First-principles data

Nb1 Ni1 Si1(001) surface in Pnma, 14.0 Å thick film by r2SCAN → average distance from each atom to its closest neighbor 2.400 Å, geometric slab thickness excluding atomic radii 12.75 Å, shortest interatomic contact 2.265 Å
Al1 La1 Pt1(001) surface in Pnma, 11.7 Å thick film by PBEsol → average distance from each atom to its closest neighbor 2.682 Å, geometric slab thickness excluding atomic radii 10.74 Å, shortest interatomic contact 2.560 Å
ordered Mg0.4Cd0.6Se0.4Te0.6(100) surface in I-4m2, 6.7 Å thick film by HSE06 → average distance from each atom to its closest neighbor 2.685 Å, geometric slab thickness excluding atomic radii 5.025 Å, shortest interatomic contact 2.610 Å
Fe1 Pd3(100) surface in I4/mmm, 3.8 Å thick film by r2SCAN → average distance from each atom to its closest neighbor 2.560 Å, geometric slab thickness excluding atomic radii 2.455 Å, shortest interatomic contact 2.531 Å
ordered Rb0.2K0.8F, (110) slab, approx. thickness: 11 Å, orientation: {321} (parent cubic basis), substitution: Tl for outermost K by PBEsol → average distance from each atom to its closest neighbor 2.506 Å, thickness between the outermost atoms 9.795 Å, distance from a substituted site to the nearest host atom in the film 2.304 Å
ordered Si0.5Ge0.5O2(010) surface in Cmmm, 6.1 Å thick film by PBEsol → average distance from each atom to its closest neighbor 1.778 Å, geometric slab thickness excluding atomic radii 5.599 Å, shortest interatomic contact 1.689 Å
VO2 in I4/m, (100) surface, 10.0 Å film by r2SCAN → average distance from each atom to its closest neighbor 1.824 Å, geometric slab thickness excluding atomic radii 9.410 Å, shortest interatomic contact 1.725 Å
Cu1 Ni2(001) surface in I4_1/amd, 10.5 Å thick film by r2SCAN → average distance from each atom to its closest neighbor 2.435 Å, geometric slab thickness excluding atomic radii 8.774 Å, shortest interatomic contact 2.396 Å
TaTi2O6 in P-31m, (11-20) surface, 5.0 Å film by r2SCAN → average distance from each atom to its closest neighbor 1.854 Å, geometric slab thickness excluding atomic radii 4.456 Å, shortest interatomic contact 1.813 Å
Fe4 Nb1 Pt5(110) surface in P4/mmm, 7.7 Å thick film by r2SCAN → average distance from each atom to its closest neighbor 2.647 Å, geometric slab thickness excluding atomic radii 6.143 Å, shortest interatomic contact 2.608 Å
ZnHfN2 in P3m1, (11-20) surface, 4.8 Å film by HSE06 → average distance from each atom to its closest neighbor 1.939 Å, geometric slab thickness excluding atomic radii 3.674 Å, shortest interatomic contact 1.844 Å
Fe1 Ni2(001) surface in Cmcm, 3.5 Å thick film by r2SCAN → average distance from each atom to its closest neighbor 2.399 Å, geometric slab thickness excluding atomic radii 1.783 Å, shortest interatomic contact 2.383 Å
Hg2 S3 Zn1(010) surface in Cmc2_1, 10.5 Å thick film by HSE06 → average distance from each atom to its closest neighbor 2.374 Å, geometric slab thickness excluding atomic radii 8.844 Å, shortest interatomic contact 2.235 Å
Fe1 Hf3 Mn2(101) surface in P4/mmm, 11.8 Å thick film by PBEsol → average distance from each atom to its closest neighbor 2.575 Å, geometric slab thickness excluding atomic radii 11.62 Å, shortest interatomic contact 2.350 Å
Co5 Pt4(110) surface in I4/mmm, 11.1 Å thick film by r2SCAN → average distance from each atom to its closest neighbor 2.492 Å, geometric slab thickness excluding atomic radii 9.164 Å, shortest interatomic contact 2.427 Å
YScAs in P4/nmm, (001) surface, 15.5 Å film by r2SCAN → average distance from each atom to its closest neighbor 2.932 Å, geometric slab thickness excluding atomic radii 13.17 Å, shortest interatomic contact 2.900 Å